crystal & space group & system & theory & remark & formation energy [eV] \\
\hline
Ti$_{8}$N$_{5}$ & P-4m2, tetragonal & neutral Ti vacancy ($\mathrm{V_{Ti}}$) (site 3 of 4), 26-atom cell, Ti-rich & PBEsol & - & 4.62 \\
LiSb & P4/mmm & neutral Sb-on-Li antisite, 32-atom cell, Li-rich & PBEsol & doubtful & 2.65 \\
Mg$_{4}$ZnO$_{5}$ & R-3m, rhombohedral & neutral O vacancy ($\mathrm{V_{O}}$) (site 3 of 3), 40-atom cell, from the pure elements & SevenNet-0 (machine-learned potential) & - & 5.76 \\
W$_{2}$Mo$_{2}$Se$_{7}$Te & P3m1, trigonal & neutral W vacancy ($\mathrm{V_{W}}$) (site 2 of 2), 36-atom cell, from the pure elements & PBE+D3(BJ) & - & 4.88 \\
cubic indium monoarsenide & F-43m, cubic & neutral In-on-As antisite defect ($\mathrm{In_{As}}$), 32-atom cell, In-rich & PBE & doubtful & 1.40 \\
Cs2PtI6 & Fm-3m & neutral Pt vacancy, 36-atom cell, from the pure elements & SevenNet-l3i5+D3(BJ) (machine-learned potential) & - & 2.01 \\
HgSnCO & R3m, rhombohedral & neutral C vacancy ($\mathrm{V_{C}}$), 64-atom cell, from the pure elements & MACE-MPA-0 (machine-learned potential) & - & -1.29 \\
InGa$_{3}$As$_{4}$ & Amm2, orthorhombic & neutral As vacancy ($\mathrm{V_{As}}$) (next to 3 Ga and 1 In), 32-atom cell, from the pure elements & PBE+D3(BJ) & doubtful: it includes the strain energy of another functional's geometry & 2.28 \\
Hf$_{6}$Al$_{2}$CN & C2/m, monoclinic & neutral Hf vacancy ($\mathrm{V_{Hf}}$) (next to 1 C and 1 N), 30-atom cell, from the pure elements & r²SCAN+D3(BJ) & doubtful: it includes the strain energy of another functional's geometry & 4.43 \\
titanium trialuminide & Cmmm, orthorhombic & neutral Ti vacancy ($\mathrm{V_{Ti}}$), 36-atom cell, Ti-rich & r2SCAN & - & 1.78 \\
InAl$_{6}$P$_{7}$ & Cm, monoclinic & neutral P vacancy ($\mathrm{V_{P}}$) (site 5 of 7), 42-atom cell, from the pure elements & PBEsol & - & 4.13 \\
Mo$_{2}$S$_{3}$Te & P3m1, trigonal & neutral interstitial S ($\mathrm{S_{i}}$), 24-atom cell, from the pure elements & r²SCAN+D3(BJ) & - & 1.41 \\
SiGe$_{5}$ & I-4m2, tetragonal & neutral Si vacancy ($\mathrm{V_{Si}}$), 30-atom cell, Ge-rich & PBEsol & - & 2.52 \\
FePd & P63/mmc & neutral Fe vacancy, 36-atom cell, Fe-rich & PET-OMat-S (machine-learned potential) & - & 1.13 \\
Ga$_{5}$InAs$_{6}$ & P3m1, trigonal & neutral Li interstitial ($\mathrm{Li_{i}}$), 36-atom cell, from the pure elements & AM05 & doubtful: it includes the strain energy of another functional's geometry & 0.10 \\
CsAgO & I4/mmm, tetragonal & neutral O vacancy ($\mathrm{V_{O}}$), 36-atom cell, from the pure elements & r2SCAN & - & 2.90 \\